Computed values

KPO₃ (space group Pnma, No. 62) was studied in HSE06, where its computed least direct gap equals 6.80 eV.